Computed values

crystal  space group  system  functional  longest distance from Ca to its first shell of neighbours [Å]  change in volume [%]
CrB-type CaSi  Cmcm  at 2 GPa  PBEsol  3.830  -3.248